Simulation summary

| Formula | Symmetry | Method | Alloy formation enthalpy from the Fm-3m parent compounds MgO and ZnO [meV per atom] |
|---|---|---|---|
| MgZnO2 | P4/mmm | rigid-ion Morse (force field) | 3.407 |